{"compound": "AgCrZrS4", "space_group": "Cm, monoclinic", "method": "r2SCAN", "hole mass (at 13° from the normal to the ab plane) [m_e]": 0.35, "hole mass (along b) [m_e]": 1.3, "hole mass (at 13° from a) [m_e]": 1.9}
{"compound": "C14H16N2O6Zn", "space_group": "P-1, triclinic", "method": "r2SCAN+rVV10", "hole mass (at 5° from b) [m_e]": 18, "hole mass (at 10° from [10−1]) [m_e]": 45}
{"compound": "SrSO3", "space_group": "Pnma, orthorhombic", "method": "r2SCAN", "hole mass (along c) [m_e]": 2.2, "hole mass (along b) [m_e]": 4.1, "hole mass (along a) [m_e]": 8.9}
{"compound": "BaPdIrO6", "space_group": "P312, trigonal", "method": "r2SCAN", "hole mass (in the ab plane) [m_e]": 3.5}
{"compound": "C9H6BrClS", "space_group": "P2_1/c, monoclinic", "method": "r2SCAN+rVV10", "hole mass (along c) [m_e]": 2.5, "hole mass (normal to the bc plane) [m_e]": 7.9, "hole mass (along b) [m_e]": 14}
{"compound": "AgFe2Cl8", "space_group": "C2/m, monoclinic", "method": "r2SCAN+U+rVV10", "hole mass (along b) [m_e]": 2.9}
{"compound": "Rb3Ag(SeO4)2", "space_group": "P-3m1, trigonal", "method": "r2SCAN", "hole mass (in the ab plane) [m_e]": 4.1, "hole mass (along c) [m_e]": 10}
{"compound": "RbSr2RuO5", "space_group": "Immm", "method": "r2SCAN", "hole mass (along a) [m_e]": 4.2, "hole mass (along b) [m_e]": 9.8, "hole mass (along c) [m_e]": 31}
{"compound": "Rb3PrTb2Te6", "space_group": "C2/m, monoclinic", "method": "r2SCAN+rVV10", "hole mass (along b) [m_e]": 0.38, "hole mass (along a) [m_e]": 0.39, "hole mass (normal to the ab plane) [m_e]": 2.4}
{"compound": "FeCr2O8(NO2)", "space_group": "C2/m", "method": "r2SCAN+U+rVV10", "hole mass (along b) [m_e]": 2.1, "hole mass (along a) [m_e]": 3.6, "hole mass (normal to the ab plane) [m_e]": 39}
{"compound": "Ag5AlCl8", "space_group": "I-4m2, tetragonal", "method": "r2SCAN+rVV10", "hole mass (in the ab plane) [m_e]": 2.6, "hole mass (along c) [m_e]": 2.1}
{"compound": "C3S8", "space_group": "P-1, triclinic", "method": "r2SCAN+rVV10", "hole mass (at 6° from [1−10]) [m_e]": 0.66, "hole mass (at 34° from [10−1]) [m_e]": 3.0, "hole mass (at 23° from [101]) [m_e]": 6.0}